Calculated properties

formula, space group, case, functional, remark, result
wurtzite GaN, P63mc, "Al on Ga's site next to a vacancy of Ga, net spin 3 μB at charge 0 and 2 μB at charge -1", DD-r²SCAN, "the spin is unsure; the carrier moves to other atoms on the way, and a lower barrier may exist; the carrier changes its orbital on the way; such barriers missed their lab check, and real ones can be far lower", Marcus barrier for hole capture in charge state -1 0.58 eV
alpha-Al2O3, R-3c, "C on Al's site next to a vacancy of O, net spin 1 μB at charge +2 and 0 μB at charge +1", DD-r²SCAN, "one charge is never the lowest (negative U); a lower electronic state was found; one vibration describes it poorly; such barriers missed their lab check, and real ones can be far lower", "Marcus activation energy for electron capture by the defect in charge state +2 0.84 eV; height of the crossing point above the initial-state minimum in the configuration coordinate diagram, hole capture at q = +1 0.38 eV; Marcus barrier for hole capture in charge state +1 0.04 eV"